[r2SCAN with semicore states] amorphous InGaZnO4 with a low mass density of 4.75 g cm⁻³, O atom (bonded to 1 In, 1 Ga and 1 Zn at 1.84 to 2.12 Å), sample 5, generated by quenching, no defect introduced (remark: such values missed their lab check; a learned potential made the glass): C_Q(¹⁷O) = 3.57 MHz